With PET-OMat-S (machine-learned potential), we obtain for monoclinic Ni$_2$Sr$_2$As$_2$N (C2/m, monoclinic) a mean atomic volume of 19.2 Å3/atom.